Task: estimate the PBEsol+DMFT result for Hf2NbC3 in P-3m1, No. 164.
Answer: largest lasting moment of a d shell in the paramagnet 0.067 μB, largest instantaneous moment of a d shell 1.647 μB and mass enhancement of the quasiparticles 1.032

Q: What does DFT-r2SCAN give for Ge5S4Te in I-4m2, No. 119?
A: The energy of formation is 0.10 eV per atom.

Q: What does PET-MAD-S 1.6 (machine-learned potential) give for GaBAsSb in Pmm2, No. 25?
A: The lowest optical phonon at the zone centre (negative if imaginary) is 103.4 cm⁻¹.

Task: estimate the HISS result for MoRuNiAl in F-43m, No. 216.
Answer: theoretical band gap 0.00 eV

Q: What does DFT-PBEsol give for Sr4TeSe3 in P4/mmm, No. 123?
A: The energy of formation is -1.97 eV per atom.

Task: estimate the DFT-r2SCAN result for Pd9Al2Cd in P-3m1, No. 164 (lattice fixed to that of Pd9CdIn2).
Answer: density of states within about 0.4 eV of the Fermi level 0.811 states/eV per atom

Task: estimate the DFT-PBEsol result for LaPtIrGe2 in I-4m2, No. 119.
Answer: volume 18.4 Å³ per atom

Q: What does BEEF-vdW give for SnHfV2S8 in P2/m, No. 10?
A: The net moment is 0.15 μB per atom.

Q: What does DFT-HSE06 give for In3GaAlAs5 in Imm2?
A: The theoretical smallest direct gap is 0.878 eV.

Task: estimate the DFT-PBEsol result for MoTa2W3 in Cmm2, No. 35 (remark: without LO-TO splitting).
Answer: top optical phonon 232 cm⁻¹

Q: What does DFT-PBEsol give for InBPAs in Pmm2, No. 25 (remark: without LO-TO splitting)?
A: The top optical phonon is 601 cm⁻¹.

Q: What does optB88-vdW give for niobium hemicarbide in P-3m1, No. 164 (-3.6% axial strain in the [0001] direction) (remark: without LO-TO splitting)?
A: The top optical phonon is 612 cm⁻¹.

Task: estimate the SOGGA result for PbMg4TeS2Se2 in Cm, No. 8.
Answer: mean electron mass 0.42 electron masses

Task: estimate the GW (G0W0@r2SCAN) result for KNaTiF6 in P312 (+2% biaxial strain in the (10-10) plane).
Answer: theoretical band gap 9.91 eV

Task: estimate the DFT (LDA) result for Zn4SSe3 in P3m1, No. 156 (ε_biax = -1.5% in the (0001) plane).
Answer: energy relative to the unstrained cell 4.512 meV/atom and mean in-plane stress, positive in tension -2.334 GPa

Q: What does DFT-r2SCAN give for Ti2NbPt in Fm-3m, No. 225?
A: The energy of formation is -0.58 eV per atom.

Q: What does DFT-r2SCAN give for InGa3N4 in P-43m, No. 215?
A: The density is 6.353 g/cm³, the mean distance to the nearest neighbour is 1.989 Å, the lattice constant a is 4.631 Å, the mean distance from Ga to its 4 nearest neighbours is 1.970 Å and the mean distance from In to its 4 nearest neighbours is 2.121 Å.

Task: estimate the PET-OMAD-S+D3(BJ) (machine-learned potential) result for beta-platinic oxide (-3% axial strain in the [001] direction).
Answer: volume 10.3 Å³ per atom

Q: What does PBEsol+SOC give for Ti3Pt2CoAl3 in P-62m, No. 189?
A: The density of states within about 0.2 eV of the Fermi level is 0.578 states/eV per atom.

Q: What does DFT-PBEsol give for SnGe3S8 in C2?
A: The volume is 24.6 Å³ per atom.

Task: estimate the DFT-r2SCAN result for strontium hexafluoroplumbate(IV) in R-3, No. 148 (lattice fixed to that of SrSnF6).
Answer: lowest optical phonon at the zone centre (negative if imaginary) 52.50 cm⁻¹

Task: estimate the MACE-MPA-0 (machine-learned potential) result for TlGa3Al2P6 in P3m1.
Answer: elastic constant C44 29.62 GPa, Poisson's ratio (Hill average) 0.305, longitudinal speed of sound in a polycrystal 5.563 km/s, transverse speed of sound in a polycrystal 2.947 km/s and elastic Debye temperature 350.3 K

Task: estimate the DFT-PBEsol result for AgAu5Zn2 in I4/mmm, No. 139 (remark: without LO-TO splitting).
Answer: top optical phonon 187 cm⁻¹

Q: What does DFT-PBEsol give for Pb3S2Se in Cmcm, No. 63?
A: The bulk modulus is 57 GPa.

Q: What does DFT-HSE06 give for CuAlS2 in R-3m?
A: The theoretical band gap is 2.50 eV.
When CuAlS2 (chalcopyrite, I-42d) is measured, the band gap is 3.5 eV (298 K).

Q: What does DFT-r2SCAN give for BaCaAg2Te2F2 in P4mm, No. 99 (remark: without LO-TO splitting)?
A: The top optical phonon is 261 cm⁻¹.

Q: What does PBEsol+DMFT give for BaNbP2O8 in C2/m?
A: The largest lasting moment of a d shell in the paramagnet is 0.933 μB and the largest instantaneous moment of a d shell is 1.487 μB.

Q: What does vdW-DF3-opt2 give for ScPt2Cu in I4/mmm, No. 139?
A: The volume is 15.2 Å³ per atom.

Q: What does PET-MAD-S 1.6 (machine-learned potential) give for ScRhAu2 in P4/mmm, No. 123 (-3% axial strain in the [110] direction)?
A: The energy relative to the unstrained cell is 5.526 meV/atom and the uniaxial stress, positive in tension is -4.002 GPa.

Q: What does DFT-PBEsol give for PbCdSe2 in P-4m2 (remark: without LO-TO splitting)?
A: The top optical phonon is 177 cm⁻¹.

Q: What does HSEsol give for Ca2ScTaO6 in P4/mmm, No. 123?
A: The theoretical smallest direct gap is 4.457 eV.

Q: What does DFT-r2SCAN give for Au3BiSe4 in C2/m?
A: The density of states within about 0.2 eV of the Fermi level is 0.240 states/eV per atom.